r2SCAN run on O11Te4Y2 [C2/c, monoclinic] finished: elastic shear modulus = 41 GPa, Young modulus = 101 GPa
r2SCAN+rVV10 run on As23Cd12Mn [P1, triclinic] finished: elastic shear modulus = 18 GPa, Young modulus = 47 GPa
r2SCAN run on Al2CaO16Si6 [P1, triclinic] finished: elastic shear modulus = 29 GPa, Young modulus = 61 GPa
r2SCAN+rVV10 run on lanthanum orthoarsenate [P21/c, monoclinic] finished: elastic shear modulus = 65 GPa, Young modulus = 165 GPa
r2SCAN run on Rh2InGa [P4/mmm] finished: elastic shear modulus = 75 GPa, Young modulus = 198 GPa
r2SCAN+U run on Ca3CuNi4(SO4)8 [P-1] finished: elastic shear modulus = 38 GPa, Young modulus = 96 GPa
r2SCAN+rVV10 run on Sb4Sc5Te [Immm, orthorhombic] finished: elastic shear modulus = 44 GPa, Young modulus = 110 GPa
r2SCAN+rVV10 run on AgInTe4Zn2 [I-4, tetragonal] finished: elastic shear modulus = 19 GPa, Young modulus = 50 GPa
PBEsol run on Ge3Ti5 [P63/mcm, hexagonal] finished: elastic shear modulus = 88 GPa, Young modulus = 218 GPa
r2SCAN+rVV10 run on La5Te7 [P-1] finished: elastic shear modulus = 18 GPa, Young modulus = 46 GPa
r2SCAN run on Ca2MgO3 [P-3m1] finished: elastic shear modulus = 83 GPa, Young modulus = 205 GPa
r2SCAN run on Mo3O36RuSc17 [P1, triclinic] finished: elastic shear modulus = 77 GPa, Young modulus = 201 GPa
r2SCAN run on LaSc2Se4 [Cmcm, orthorhombic] finished: elastic shear modulus = 37 GPa, Young modulus = 94 GPa
r2SCAN run on Ge2MnNi3 [P21/m, monoclinic] finished: elastic shear modulus = 38 GPa, Young modulus = 103 GPa
r2SCAN run on Ta2Ti [I4/mmm, tetragonal] finished: elastic shear modulus = 40 GPa, Young modulus = 110 GPa
PBEsol run on C3Cr2Hf2 [C2/m, monoclinic] finished: elastic shear modulus = 144 GPa, Young modulus = 357 GPa
r2SCAN run on Al2SnO5 [Cmcm] finished: elastic shear modulus = 86 GPa, Young modulus = 223 GPa
r2SCAN run on La4Pt3Te [Cmcm, orthorhombic] finished: elastic shear modulus = 24 GPa, Young modulus = 65 GPa
r2SCAN run on 1T-palladium disulfide finished: elastic shear modulus = 19 GPa, Young modulus = 48 GPa
r2SCAN+D4 run on AsSb3Te6 [Cm, monoclinic] finished: elastic shear modulus = 18 GPa, Young modulus = 45 GPa
r2SCAN run on AgInK [P21/m, monoclinic] finished: elastic shear modulus = 8 GPa, Young modulus = 21 GPa
r2SCAN run on CGd2N6Si4 [P21/c, monoclinic] finished: elastic shear modulus = 106 GPa, Young modulus = 265 GPa
r2SCAN+rVV10 run on Sc2SiTe [I41/amd, tetragonal] finished: elastic shear modulus = 45 GPa, Young modulus = 112 GPa
r2SCAN+rVV10 run on La8P4Se3 [C2/m] finished: elastic shear modulus = 39 GPa, Young modulus = 98 GPa
r2SCAN run on Ti2PbC [P63/mmc] finished: elastic shear modulus = 81 GPa, Young modulus = 201 GPa
LDA run on GeSi3Ti2 [C2221, orthorhombic] finished: elastic shear modulus = 119 GPa, Young modulus = 283 GPa
r2SCAN run on Fe8Ga7O48PdTe8 [C2, monoclinic] finished: elastic shear modulus = 93 GPa, Young modulus = 239 GPa
r2SCAN run on AlGa7Gd8O24 [P-1, triclinic] finished: elastic shear modulus = 94 GPa, Young modulus = 242 GPa
r2SCAN run on Ta3Tc [P4/mmm, tetragonal] finished: elastic shear modulus = 106 GPa, Young modulus = 276 GPa
r2SCAN run on Hf3NY [Pm-3m, cubic] finished: elastic shear modulus = 55 GPa, Young modulus = 143 GPa
r2SCAN run on Al3InSb4 [P-43m, cubic] finished: elastic shear modulus = 30 GPa, Young modulus = 75 GPa
r2SCAN run on GeK2Te4 [P21/c, monoclinic] finished: elastic shear modulus = 5 GPa, Young modulus = 13 GPa